First-principles data

When the (010) surface of Si3CSn2 (Cm) (7.7 Å film) is calculated with PET-OMAD-S (machine-learned potential), the E_surf is 1.07 J/m^2.
When the (1 0 0) surface plane of AcZnPO (P4/nmm, no. 129) (slab thickness = 18.3 Å) is calculated with r2SCAN+D3(BJ) (remark: doubtful: it includes the strain energy of another functional's geometry), the E_surf is 1.11 J/m^2.
We ran GGA-PBEsol on the (0 1 0) surface plane of Cs2OsO2F4 (C2/m, no. 12) (slab thickness = 9.5 Å) and found that its E_surf is 0.29 J/m^2.
We ran optB88-vdW on the (0001) surface plane of Ta4Mo3 (R-3m, no. 166) (slab thickness = 19.6 Å) (remark: doubtful: it includes the strain energy of another functional's geometry) and found that its E_surf is 2.93 J/m^2.
We ran GGA-PBEsol on the (110) surface of Ru3Ir2NiAl2 (P4/mmm) (9.6 Å film) and found that its E_surf is 2.82 J/m^2.
We ran r²SCAN on the (1 1 0) surface plane of VGeO4 (I4_1md, no. 109) (slab thickness = 8.9 Å) and found that its E_surf is 1.14 J/m^2.
We ran BEEF-vdW on the (001) surface of Pt6Cu5As (Immm) (11.8 Å film) (remark: doubtful: it includes the strain energy of another functional's geometry) and found that its E_surf is 1.74 J/m^2.
When the (1 0 0) surface plane of MgTiIrPt (I-4m2, no. 119) (slab thickness = 4.1 Å) is calculated with SevenNet-l3i5 (machine-learned potential), the E_surf is 1.40 J/m^2.
We ran SevenNet-l3i5 (machine-learned potential) on the (10-10) surface plane of TiMoN2 (P-3m1, no. 164) (slab thickness = 4.9 Å) and found that its E_surf is 1.07 J/m^2.
We ran MS-PBEl on the (100) surface of VPt2Pd6 (Fmmm) (5.8 Å film) (remark: doubtful: it includes the strain energy of another functional's geometry) and found that its E_surf is 1.95 J/m^2.
We ran HSE on the (1 0 1) surface plane of Ti5MoRu4 (P4/mmm, no. 123) (slab thickness = 12.0 Å) (remark: doubtful: it includes the strain energy of another functional's geometry) and found that its E_surf is 3.03 J/m^2.
We ran SevenNet-0 (machine-learned potential) on the (110) surface of chalcopyrite AgInSe2 (I-42d) (6.4 Å film) and found that its E_surf is 0.24 J/m^2.
When the (100) surface of TaCo4Ga3 (I4/mmm) (10.2 Å film) is calculated with PET-OMat-S (machine-learned potential), the E_surf is 1.55 J/m^2.
When the (001) surface of BaCaSn (Pnma) (9.6 Å film) is calculated with HSE03 (remark: doubtful: it includes the strain energy of another functional's geometry), the E_surf is 0.55 J/m^2.
We ran HSE on the (110) surface of ScCoCuIn (F-43m) (8.8 Å film) (remark: doubtful: it includes the strain energy of another functional's geometry) and found that its E_surf is 1.63 J/m^2.
We ran r2SCAN+rVV10 on the (1 0 0) surface plane of Rh3NiB2 (C2/m, no. 12) (slab thickness = 10.9 Å) and found that its E_surf is 2.76 J/m^2.